Simulation summary

Task: estimate the r2SCAN+rVV10 result for a free-standing ZrO2 slab (parent phase: polar orthorhombic Pca21, orientation: (110), cation layers: 8) (polar axis c, with 4 H2O taken up on each face per 37 Å² cell) (remark: not checked against measurements).
Answer: tensile (+) or compressive (−) surface stress along the cell's 5.08 Å axis -0.39 N/m, surface stress ⊥ 5.08 Å cell edge (+ tensile, − compressive) -0.14 N/m and absolute off-diagonal component of the surface stress tensor, with one axis along the 5.08 Å cell edge 0.00 N/m